DFT results

According to r2SCAN+D3(BJ), a neutral Ta vacancy (site 1 of 2) in NaSr2Ta3O9 (P-3m1) (30-atom cell, from the pure elements) has an energy of formation of 5.58 eV.

According to SOGGA, orthorhombic LaPd2Au (001) (Pmma, No. 51) (13.7 Å film) has a density of states within about 0.2 eV of the Fermi energy of 0.445 states/eV per atom.

According to PET-MAD-S 1.6 (machine-learned potential), cubic ordered ZrRhSb0.75As0.25 (P-43m, No. 215) has a cell volume per atom of 20.3 Å^3/atom.

According to hybrid DFT (HSE06), trigonal Cd3S2Te (11-20) (P3m1, No. 156) (6.4 Å film) has an ionization energy of 6.11 eV.

According to MACE-MPA-0 (machine-learned potential), orthorhombic Ca2PdCuAl4 (010) (Amm2, No. 38) (4.2 Å film) has a surface formation energy of 1.00 J m⁻².

According to DFT (r2SCAN), monoclinic Fe2Pt2Ni5 (001) (C2/m, No. 12) (12.5 Å film) has a density of states within about 0.2 eV of the Fermi energy of 0.852 states/eV per atom, a DOS spin polarization near E_F of -66.07 % and a highest spin magnetic moment among all atomic sites of 3.288 μB.

At the HSE03 level, monoclinic In3AsS3 (010) (Cm, No. 8) (10.1 Å film) (remark: doubtful: it includes the strain energy of another functional's geometry) shows a surface formation energy of 0.38 J m⁻².

According to DFT (r2SCAN), trigonal ordered Mg0.5Cd0.25Hg0.25Se (11-20) (P3m1, No. 156) (10.7 Å film) has an ionization energy of 5.89 eV.